DFT results

According to AM05, orthorhombic Sn₂Ba₂S₃O₃ (Fmmm, orthorhombic) has a formation energy of -1.54 eV per atom. At the HSE06 level, monoclinic CuIr (C2/m, monoclinic) (remark: doubtful: it includes the strain energy of another functional's geometry) shows a formation energy of 0.20 eV per atom. At the PET-MAD-S 1.6 (machine-learned potential) level, TaV4Mo5 (P4/mmm) shows a formation energy of -0.13 eV per atom. At the LDA level, Co3Ag3Cu (R3m) (remark: doubtful: it includes the strain energy of another functional's geometry) shows a formation energy of 0.35 eV per atom. According to r2SCAN, trigonal InZnNi₄Hf₂ (P3̄m1, trigonal) has a formation energy of -0.40 eV per atom. According to HSE06, Co3AgCu2 (P3m1) (remark: doubtful: it includes the strain energy of another functional's geometry) has a formation energy of 0.14 eV per atom. According to r2SCAN, cubic Mo₃Ti (Fm3̄m, cubic) has a formation energy of -0.11 eV per atom. At the LDA level, rhombohedral Ga₂ZnPdSc₄ (R3̄m, rhombohedral) (remark: doubtful: it includes the strain energy of another functional's geometry) shows a formation energy of -0.67 eV per atom. According to LDA, hexagonal Ru₃Ge (P6₃/mmc, hexagonal) has a formation energy of 0.12 eV per atom. According to r2SCAN, cubic Ga₄P₃Bi (P4̄3m, cubic) has a formation energy of -0.29 eV per atom. According to r2SCAN, monoclinic AgTeSe₄ (P2/c, monoclinic) (remark: doubtful: it includes the strain energy of another functional's geometry) has a formation energy of 0.08 eV per atom. At the r2SCAN level, monoclinic CuLaSrSe₃ (P2₁/m, monoclinic) shows a formation energy of -1.81 eV per atom. According to HSE06, SrMgAg2Zn2 (P-3m1) (remark: doubtful: it includes the strain energy of another functional's geometry) has a formation energy of -0.21 eV per atom. At the r2SCAN level, Ru6TaMo5Ni4 (Fmm2) shows a formation energy of 0.05 eV per atom. According to r²SCAN-L, tetragonal Co₄Fe (I4/m, tetragonal) (remark: doubtful: it includes the strain energy of another functional's geometry) has a formation energy of -0.01 eV per atom. According to rMS-RPBEl, tetragonal Pd₂PtHf (P4/mmm, tetragonal) has a formation energy of -1.01 eV per atom. At the r2SCAN level, Hf3ZrIn4N8 (I4mm) shows a formation energy of -0.84 eV per atom. According to PBEsol, orthorhombic ordered CsPbI₁.₅Br₁.₅ (Pmc2₁, orthorhombic) has a formation energy of -1.31 eV per atom. According to r²SCAN+SOC, tetragonal TaZrSi (P4/nmm, tetragonal) (remark: doubtful: it includes the strain energy of another functional's geometry) has a formation energy of -0.76 eV per atom. At the r²SCAN+rVV10 level, cubic Ga₂Ta₃N (P4₁32, cubic) shows a formation energy of -0.66 eV per atom. At the r²SCAN+rVV10 level, trigonal NiCo₂Ti₂Si₄ (P3̄m1, trigonal) shows a formation energy of -0.53 eV per atom. According to PBEsol, cubic IrRaNaH₆ (F4̄3m, cubic) has a formation energy of -0.52 eV per atom. At the HSE06 level, orthorhombic PdNi₄CoFe₄Mn₂ (Pmm2, orthorhombic) (remark: doubtful: it includes the strain energy of another functional's geometry) shows a formation energy of -0.06 eV per atom. At the r2SCAN level, orthorhombic Ag₂FeSc₃ (Cmmm, orthorhombic) shows a formation energy of -0.13 eV per atom.